Calculated properties

PET-OMAD-S (machine-learned potential) gives rhombohedral Pt3B2 (R-3c) a shear modulus (VRH average) of 83.48 GPa, an E_VRH of 225.9 GPa, a single-crystal elastic constant C11 of 365.2 GPa, a single-crystal elastic constant C12 of 216.3 GPa, a single-crystal elastic constant C13 of 218.5 GPa and a single-crystal elastic constant C33 of 289.7 GPa.
DFT-HSE06 predicts that a Hf_{Sn}^0 center in rhombohedral Mg2HfSnO6 (R3) (calculated in a cell of 40 atoms) has a mean outward displacement of first-shell atoms from the defect site of 0.014 Å and a largest displacement magnitude among host-lattice atoms of 0.020 Å.
DFT (LDA) predicts that a Br_{Se} center (next to 6 Bi) in triclinic Bi5SbSe2Te7 (P1) (sublattice concentration 1/4) (remark: doubtful: it includes the strain energy of another functional's geometry) has an energy of substitution of -0.28 eV.
r2SCAN+SOC predicts that a v_{Sb}^0 center in tetragonal Ca4GaSb (P4/mmm) (24-site supercell, all Δμ = 0 relative to the elemental phases) has a defect formation energy of 4.16 eV.